{"formula": "amorphous indium-zinc oxide (1:5 In:Zn)", "case": "Zn atom (bonded to 4 O; 2.90 Å from the defect) at interstitial H (charge +1; as a hydroxyl; nearest metals Zn at 2.4 Å, Zn at 2.6 Å, Zn at 2.6 Å, Zn at 2.8 Å and Zn at 2.9 Å)", "xc": "LAK on r2SCAN geometries", "remark": "such values missed their lab check; a learned potential made the glass; includes a lasting rearrangement of the glass", "QCC C_Q for Zn-67 [MHz]": 35.7}
{"formula": "amorphous gallium-zinc oxide (1:5 Ga:Zn)", "case": "Zn atom (bonded to 5 O; 3.56 Å from the defect) at interstitial H (charge -1; as H on metal; nearest metals Zn at 1.7 Å, Zn at 1.7 Å, Zn at 2.2 Å, Zn at 2.8 Å and Zn at 3.4 Å)", "xc": "HSE06 on r2SCAN geometries", "remark": "such values missed their lab check; a learned potential made the glass; usually not the lowest form at this charge", "QCC C_Q for Zn-67 [MHz]": -27.4}